First-principles data

| Crystal | Symmetry | Case | Method | Remark | Result |
|---|---|---|---|---|---|
| W solute occupying a host-atom site in the Σ5 (310)/[001] symmetric tilt GB of fcc Cu | - | tungsten at an areal density of one atom per 0.20 nm² of interface, tensile loading normal to the interface at 0 K, no transverse strain allowed, 40-site bicrystal with a minimum width of 3.6 Å and interfaces 12 Å apart | RPBE | not checked against measurements; usually a few % past an instability | ideal tensile strength (the highest normal stress) 16.6 GPa |
| Tl substituting for Au at the Σ9 (221)[1-10] symmetric tilt grain boundary in fcc Au | - | one Tl atom per 0.51 nm² of boundary, pulled along its normal at 0 K with the lateral lattice held, 76-site bicrystal 5.8 Å across at its narrowest with boundaries 13 Å apart | DFT-PBEsol | not checked against measurements; usually a few % past an instability | ideal tensile strength (the highest normal stress) 10.9 GPa |
| AlN | F-43m | in tension along [110], other stresses relaxed | DFT-PBEsol | the same calculation in r2SCAN missed its lab check | ideal tensile strength (first peak of the true stress) 26.9 GPa |
| Ru | No. 194 | ordered alloy formed by replacing 1 out of every 16 Ru atoms with Hf, electrically neutral P-6m2 cell of Ru₁₅Hf, tensile test along [0001], fully relaxed apart from the imposed strain | DFT-r2SCAN | not checked against measurements; run without spin, though a magnetic state lies lower at the highest stress; earlier instabilities weren't tested; the pure host has one before its peak | ideal tensile strength (first peak of the true stress) 34.1 GPa; engineering tensile strain at the peak stress 12.5 %; change in the ideal tensile strength from the pure host's -24.9 % |
| monoclinic ZrO₂ | No. 14 | baddeleyite-type, a < b < c setting, β = 99°, fully relaxed uniaxial tension in the [010] direction | DFT-r2SCAN | this method missed its lab check; the functionals may not fail in the same way | ideal tensile strength (first peak of the true stress) 25.4 GPa; ratio of the ideal strength to the Young's modulus 0.111 |
| CuAl2 | I4/mcm | C16 structure, in tension along [110], other stresses relaxed | RPBE | the same calculation in r2SCAN missed its lab check; the functionals may not fail in the same way; in r2SCAN an instability sets in before the peak | ideal tensile strength (first peak of the true stress) 11.2 GPa |
| TiN | Fm-3m | ordered alloy with V on 1 of 8 Ti sites, neutral Ti7VN8 cell of symmetry Fm-3m, in tension along [100], other stresses relaxed | RPBE | not checked against measurements; earlier instabilities weren't tested; the pure host has one before its peak | ideal tensile strength (first peak of the true stress) 28.2 GPa; engineering tensile strain at the peak stress 13.6 % |
| cubic Al₃Sc | No. 221 | L12 structure, tension along [111] at a constant pressure of 4 GPa, other stresses relaxed, stress and strain taken relative to the hydrostatic state | DFT-PBEsol | not checked against measurements; in r2SCAN an instability sets in before the peak | ideal tensile strength (first peak of the true stress) 20.6 GPa; engineering tensile strain at the peak stress 30 % |
| GaN | F-43m | in tension along [111], other stresses relaxed | DFT-r2SCAN | this method missed its lab check | ideal tensile strength (first peak of the true stress) 34.6 GPa; ratio of the ideal strength to the Young's modulus 0.092 |
| ZrC | Fm-3m | in tension along [111], other stresses relaxed | DFT-r2SCAN | this method missed its lab check; in r2SCAN an instability sets in before the peak | ideal tensile strength (first peak of the true stress) 80.2 GPa; ratio of the ideal strength to the Young's modulus 0.202 |
| cubic CoFe | No. 221 | under uniaxial tension along [111], all other stress components relaxed | DFT-PBEsol | this method missed its lab check; in PBEsol an instability sets in before the peak | ideal tensile strength (first peak of the true stress) 30.7 GPa; ratio of the ideal strength to the Young's modulus 0.086 |
| Mo | Im-3m | ordered alloy with V on 1 of 16 Mo sites, neutral Mo15V cell of symmetry Pm-3m, in tension along [100], other stresses relaxed | DFT-r2SCAN | not checked against measurements; earlier instabilities weren't tested | ideal tensile strength (first peak of the true stress) 31.0 GPa; engineering tensile strain at the peak stress 12.5 % |
| BaTiO3 | P4mm | tetragonal perovskite structure, in tension along [111], other stresses relaxed | DFT-r2SCAN | this method missed its lab check; in r2SCAN the structure is unstable, or nearly so, even before it's strained; the structure may change to another form before the highest stress; earlier instabilities weren't tested | ideal tensile strength (first peak of the true stress) 12.8 GPa |
| hexagonal InP | No. 186 | hexagonal wurtzite, tensile loading parallel to [10-10], cell otherwise free to deform | DFT-r2SCAN | this method missed its lab check | ideal tensile strength (first peak of the true stress) 12.3 GPa; ratio of the ideal strength to the Young's modulus 0.132 |
| cubic ZnSe | No. 216 | under uniaxial tension along [110], all other stress components relaxed | HSE06 on r2SCAN geometries | the same calculation in r2SCAN missed its lab check | ideal tensile strength (estimated at r2SCAN's peak strain) 9.99 GPa |
| cubic LiF | No. 225 | under uniaxial tension along [110], all other stress components relaxed | DFT-PBEsol | the same calculation in r2SCAN missed its lab check; in r2SCAN an instability sets in before the peak | ideal tensile strength (first peak of the true stress) 13.0 GPa |
| perfect crystal of fluorite NiSi2 | - | loaded normal to the (111) plane at 0 K, laterally constrained and unsheared, in its minimal cell (no slip allowed) | RPBE | not checked against measurements | ideal tensile strength (the highest normal stress) 24.4 GPa |
| hexagonal ZnO | No. 186 | B4 structure, stretched in the [0001] direction, other stresses relaxed to a constant 2 GPa hydrostatic tension, stress and strain as increments from the hydrostatic state | DFT-PBEsol | not checked against measurements | ideal tensile strength (first peak of the true stress) 23.8 GPa; engineering tensile strain at the peak stress 15 % |
| cubic TaC | No. 225 | under uniaxial tension along [111], all other stress components relaxed | RPBE | the same calculation in r2SCAN missed its lab check; in r2SCAN an instability sets in before the peak | ideal tensile strength (first peak of the true stress) 79.5 GPa |
| orthorhombic NiAl₃ | No. 62 | D0_11 (Fe3C-type), axes ordered c < a < b, [001] tensile loading, lateral stresses relaxed to zero | DFT-r2SCAN | this method missed its lab check | ideal tensile strength (first peak of the true stress) 11.7 GPa; ratio of the ideal strength to the Young's modulus 0.074 |
| VAl3 | I4/mmm | D022 structure, in tension along [110], other stresses relaxed | DFT-PBEsol | the same calculation in r2SCAN missed its lab check | ideal tensile strength (first peak of the true stress) 24.1 GPa |
| cubic GaSb | No. 216 | under uniaxial tension along [100], all other stress components relaxed | DFT-PBEsol | the same calculation in r2SCAN missed its lab check | ideal tensile strength (first peak of the true stress) 11.7 GPa |
| cubic CuI | No. 216 | under uniaxial tension along [110], all other stress components relaxed | DFT-r2SCAN | this method missed its lab check; in r2SCAN an instability sets in before the peak | ideal tensile strength (first peak of the true stress) 4.85 GPa; ratio of the ideal strength to the Young's modulus 0.108 |
| GaAs | No. 216 | ordered alloy formed by replacing 1 out of every 8 As atoms with N, electrically neutral F-43m cell of Ga₈As₇N, tensile test along [111], fully relaxed apart from the imposed strain | DFT-r2SCAN | not checked against measurements; the structure may change to another form before the highest stress; earlier instabilities weren't tested; the guest probably rearranges at a first, lower peak | ideal tensile strength (a later, higher peak of the true stress) 10.7 GPa |